{"formula": "orthorhombic Ba1 Cl1 O2 Sb1", "sg": "Cmcm", "case": "(010)-oriented surface, terminated by half a layer of Cl over Ba, from the bulk band edges", "xc": "DFT-r2SCAN", "IP [eV]": 5.93}
{"formula": "rhombohedral Ge1 Ni1 O3", "sg": "R3̄", "case": "(011̄2)-oriented surface, terminated by O over O and NiGe, from the bulk band edges", "xc": "r2SCAN+U", "IP [eV]": 7.12}
{"formula": "monoclinic As1 Ge2 P3 Zn2", "sg": "C2", "case": "(001)-oriented surface, terminated by half a layer of As over Zn, from the bulk band edges", "xc": "DFT-HSE06", "IP [eV]": 4.98}
{"formula": "monoclinic Ge1 Pt1 S2 Se1", "sg": "C2/m", "case": "(001)-oriented surface, terminated by S over Ge, from the bulk band edges", "xc": "r2SCAN+rVV10", "IP [eV]": 5.85}
{"formula": "monoclinic Mn1 O6 Se2", "sg": "P2₁/c", "case": "(001)-oriented surface, terminated by half a layer of Mn over O, from the bulk band edges", "xc": "DFT-HSE06", "IP [eV]": 8.91}
{"formula": "orthorhombic Hg1 Mg3 S4", "sg": "Pmn2₁", "case": "(100)-oriented surface, terminated by MgHgS₂ over Mg₂S₂, from the bulk band edges", "xc": "DFT-HSE06", "IP [eV]": 7.06}
{"formula": "2H-CuInO2", "sg": "P63/mmc", "case": "(10-11) surface, ending in half a plane of In over O, from the bulk band edges", "xc": "DFT-r2SCAN", "IP [eV]": 4.88}
{"formula": "triclinic F6 Pd1 Sc1", "sg": "P1̄", "case": "(101̄)-oriented surface, terminated by F over 2 F, from the bulk band edges", "xc": "DFT-r2SCAN", "IP [eV]": 8.05}
{"formula": "Sn3GeTe4", "sg": "R3m", "case": "(11-20) surface, ending in half a plane of Sn2Te2 over SnGeTe2, from the bulk band edges", "xc": "r2SCAN+rVV10", "IP [eV]": 4.16}
{"formula": "Zr2Ni2InSb", "sg": "I-42d", "case": "(101) surface, ending in ZrSb over Ni, from the bulk band edges", "xc": "DFT-r2SCAN", "IP [eV]": 4.30}
{"formula": "orthorhombic Al1 Ba2 La1 Se5", "sg": "Cmc2₁", "case": "(010)-oriented surface, terminated by Se over Se, from the bulk band edges", "xc": "r2SCAN+rVV10", "IP [eV]": 6.44}
{"formula": "orthorhombic Hf2 O7 Sr3", "sg": "Ccce", "case": "(001)-oriented surface, terminated by 2 O over Sr₃Hf₂O₃, from the bulk band edges", "xc": "DFT-r2SCAN", "IP [eV]": 6.06}